Crystal & Space group & Case & Method & Remark & Result \\
\hline
gas-phase reaction BMe2(OEt) → BHMe2 + MeCHO & - & - & ωB97M-V//PBE0-D3(BJ) & not checked against measurements & ΔH‡ (298 K), one step 220.5 kJ mol⁻¹; Gibbs free energy of activation at 298 K and 1 bar (one step) 220 kJ mol⁻¹; Gibbs free energy of activation at 500 K and 1 bar (one step) 219 kJ mol⁻¹; Gibbs free energy of activation at 700 K and 1 bar (one step) 218 kJ mol⁻¹ \\
MgO (magnesium oxide) & No. 225 & Cl$_{\mathrm{O}}$ center, [defect] = 1×10²⁰ cm⁻³, q = +1, ignoring scattering from mobile carriers & PBEsol (partly with r2SCAN force constants) + T-matrix and Boltzmann transport & the same calculation in r2SCAN missed its lab check on dopants that give free carriers; the defect's scattering is probably a little low & κ$_L$ (300 K, defect IFC perturbation only) 43.7 W/(m·K) \\
Fe & Im-3m & interstitial H at the 1/2⟨111⟩ screw dislocation, Burgers vector 1/2⟨111⟩, line along ⟨111⟩, one defect per 7.4 Å of line & RPBE & - & nearest-neighbor distance of H at the dislocation core 1.75 Å; Löwdin Q(H), core site -0.27 e; distance from the dislocation core center to the most stable site 1.6 Å; excess Voronoi volume of the lowest-energy site, evaluated in the undecorated dislocation core 3.4 % \\
amorphous Si$_3$N$_4$, surface groups: 4.3 NH$_2$/nm² + 4.3 NH/nm² & - & (cyclopentadienyl)tris(dimethylamido)hafnium adsorbed on a full inhibitor layer of pivalic acid (bound by tBuCOOH + NH2* → C5H9O2* + NH3; 3.4 per nm²), less one molecule per cell,, slab cell with a surface area of 1.16 nm² & ωB97M-V//r2SCAN+rVV10 & not checked against measurements; one patch of a glass that a learned potential made; the slab has a lower form & energy of molecular adsorption, with negative values meaning bound -0.92 eV \\